crystal & symmetry & system & method & lowest optical phonon at the zone centre (negative if imaginary) [cm⁻¹] \\
\hline
SiGe & Pmma & +5.4% shear strain between [010] and [100] & MACE-MPA-0 (machine-learned potential) & 106.6 \\
MgCu$_3$O$_4$ & Pm, #6 & - & SevenNet-l3i5 (machine-learned potential) & 58.98 \\
HfTaNb$_2$N$_4$ & P3m1, #156 & - & PET-MAD-S 1.6 (machine-learned potential) & 102.8 \\
Ge$_9$Si & I$\bar{4}$m2, #119 & shear strain of +2.25% between the [100] and [001] directions & PET-OMAD-S (machine-learned potential) & 59.82 \\
epsilon-TiH$_2$ & - & - & revPBE & 1078 \\
cubic diamond (C) & - & -3% [001] uniaxial strain, lateral dimensions fixed & DFT (LDA) & 1359 \\
HfSSe & - & 2D sheet & DFT (LDA) & 108.4 \\
Mg3ZnO4 & Cmmm & - & DFT-PBEsol & 155.0 \\